[r2SCAN+D3(BJ)] ordered Zr0.5Ti0.5Cl4 in P2, #3, biaxially strained by +0.5% in the (001) plane: a-axis length = 6.101 Å, cell parameter along the b axis = 7.297 Å, c-axis length = 6.188 Å, crystal density = 2.688 g/cm³, mean nearest-neighbor separation = 2.324 Å, minimum first-shell distance around Ti = 2.180 Å
[HSE06@PBE] GeSi3O8 in C2, -2.4% uniaxial strain along [010]: computed smallest direct gap = 6.755 eV
[LDA] ordered SnS1.5Se0.5, 2D sheet (remark: doubtful): ionization potential = 6.42 eV
[HSE06@PBE] Pb2ZnF6 in I4/mmm, #139: computed bandgap = 5.60 eV